Computed values

At the PBE level, the (1 1 0) surface plane of ordered Zr0.5Ti0.5Si2 (space group F222, #22) (8.6 Å film) shows a DOS near E_F (about ±0.2 eV) of 0.644 states/eV per atom.

At the PBE level, a neutral C vacancy (site 3 of 3) in Si4GeC3 (space group Cm) (32-atom cell, from the pure elements) (remark: doubtful) shows an energy of formation of 0.82 eV.